Simulation summary

## Hf$_{3}$SnO$_{8}$ in P$\bar{4}$3m
PBE results
remark: doubtful
harmonic mean of the directional hole effective masses: 1.577 m_e

## GeTeO4 in Cmmm
PBEsol results
formation energy from the elements: -1.24 eV atom⁻¹

## Li$_{2}$AgPd in Fm$\bar{3}$m
LDA results
electronic DOS in a window of about ±0.2 eV centered on the Fermi energy: 0.224 states/eV per atom
isotropic shear modulus μ (Hill approximation): 21.22 GPa
Hill-averaged Young's modulus: 58.45 GPa
C$_{11}$: 85.57 GPa
C$_{12}$: 76.07 GPa
C$_{44}$: 50.26 GPa

## NaLiV2O6 in C2/c, -1% biaxial strain in the (001) plane
PET-OMat-S (machine-learned potential) results
strain energy per atom: 0.399 meV/atom
average of the two in-plane principal stresses (tension taken as positive): -0.464 GPa

## HfVN$_{2}$ in R$\bar{3}$m
PET-OMAD-S (machine-learned potential) results
lowest zone-centre optic mode frequency (negative when imaginary): 103.0 1/cm

## Th$_{3}$Si$_{2}$ in P4/mbm, under biaxial strain of -2% in the (100) plane
SevenNet-l3i5 (machine-learned potential) results
strain energy per atom: 8.639 meV/atom
average of the two in-plane principal stresses (tension taken as positive): -2.736 GPa

## Al$_{7}$PAs$_{5}$Sb in R3m
PBEsol results
theoretical bandgap energy: 0.28 eV

## MoVC$_{2}$ in Pmma, under biaxial strain of +1% in the (010) plane
PET-MAD-S 1.6 (machine-learned potential) results
volume per atom: 10.1 Å3/atom

## FeNiBi$_{2}$ in Cmmm, +2.4% [100] uniaxial strain
PBEsol results
magnetic moment: 0.62 μB/atom

## GaAl$_{3}$O$_{6}$ in R3, (0001) biaxial strain, ε$_{∥}$ = +1.5%, ε$_{⊥}$ = 0
MACE-MPA-0 (machine-learned potential) results
remark: without LO-TO splitting
highest-frequency Γ mode without LO–TO splitting: 677 1/cm

## NbWO4 in Cmmm, +1.6% biaxial strain in the (001) plane, other dimensions held
PBE results
average distance from each atom to its closest neighbor: 2.037 angstrom
shortest center-to-vertex distance in the W coordination polyhedron: 2.000 angstrom
maximum first-shell bond length around tungsten: 2.069 angstrom

## SnMgO$_{2}$, ultrathin sheet, +1% equibiaxial in-plane strain
PBEsol results
electron affinity χ: 2.91 eV